Compound  Symmetry  Case  Theory  Mean nearest-neighbor separation [angstrom]  Slab thickness d between the centres of the outermost atoms [angstrom]  Minimum interatomic distance [angstrom]
CeTi2O6  P-31m, #162  (10-11) slab, film thickness 13.0 Å  HSE06  1.907  12.05  1.777
CaCo2P2  P4/nmm, #129  (100) slab, film thickness 3.8 Å  PBEsol  2.321  2.777  2.160
BaSrSi  Pnma, #62  (100) slab, film thickness 8.4 Å  HSE06  3.278  7.552  3.117
ordered ZnS0.6Se0.4  Imm2, #44  (010) slab, film thickness 9.7 Å  r2SCAN  2.317  8.022  2.258